## amorphous indium gallium oxide (In:Ga = 1:1) with self-trapped holes forming a peroxide defect of charge +2, charge +2, as a peroxide ion, with O bonded to Ga at 2.08 Å, Ga at 2.29 Å, In at 2.41 Å, and O bonded to In at 2.12 Å, In at 2.30 Å
DFT (r2SCAN) results
remark: a learned potential made the glass
oxygen–oxygen bond length: 1.497 Å
maximum harmonic wavenumber ν̃_max of the defect atoms, host held fixed: 863 cm⁻¹
average Bader charge of those O atoms: -0.71 e